| crystal | case | method | remark | result |
|---|---|---|---|---|
| the first transition state in the aqueous cleavage of the Mo-O bond of MoO2(OH)-OMoO2OH (a cluster model of MoO3) by HF2⁻ | 3 further explicit waters, etchant at 1 mol/L, a path on which the metal first binds the new group; at this point: Mo-F forms and H transfer | ωB97M-V/SMD//B3LYP-D4 | - | bond order (Wiberg) of the Mo–O linkage to the departing fragment 0.76; intrinsic atomic orbital (IAO) charge on the Mo center 1.93 e; partial charge on the leaving oxygen from intrinsic atomic orbital analysis -0.82 e; Wiberg bond index of the forming Mo–F bond 0.13 |
| reaction Ni(acac)2* → Ni(acac)* + acac* on Al/Ni-terminated NiAl(110) precovered with 1.8 acac per nm² | 1.64 nm² cell, acac: acetylacetonate | harmonic transition-state theory on RPBE//rev-vdW-DF2 | DFT didn't follow the whole path; may be too fast, as any rise to the separated fragments isn't counted; the reactant is unbound in this method, so this means little | log₁₀ of the forward rate constant kf (s⁻¹) at 200 °C 3.4; log₁₀ of the forward rate constant kf (s⁻¹) at 300 °C 5.0; log₁₀ of the forward rate constant kf (s⁻¹) at 400 °C 6.2 |
| reaction Rh(C2H4)2(acac)* + O* → Rh(C2H4)2* + CH3C(O)2CHC(CH3)O* on Rh(111) | acac: acetylacetonate | harmonic transition-state theory on RPBE//rev-vdW-DF2 | only an estimate, as no saddle converged | 200 °C forward rate constant per site at unit coverages, log10(k/s⁻¹) 0.6; 300 °C forward rate constant per site at unit coverages, log10(k/s⁻¹) 3.0; 400 °C forward rate constant per site at unit coverages, log10(k/s⁻¹) 4.7; log₁₀(k_−1/s⁻¹), reverse step, per site with θ = 1 for each reacting adsorbate, T = 300 °C 5.5 |
| indium-doped HfO2 in the polar Pca2_1 phase, In on 6.25% of cation sites with compensating V_O on 1.56% of O sites | biaxially strained (+2%) (111) film, one Hf30In2O63 special quasi-random supercell, monodomain state, direction 1 the long axis and direction 3 the polar axis, with P measured from fluorite | r²SCAN+rVV10 | not checked against measurements | piezoelectric coefficient e33 -1.30 C/m2; piezoelectric coefficient e31 -2.28 C/m2; piezoelectric coefficient e32 -1.50 C/m2; piezoelectric coefficient e15 -0.34 C/m2; piezoelectric coefficient e24 0.56 C/m2 |